With r²SCAN, we obtain for CdSO4 [Cmcm] (on the lattice of MgSO4) a nearest-neighbor distance averaged over all atoms of 1.571 Å and a mean bond length between the Cd site and its 6 nearest neighbours of 2.182 Å.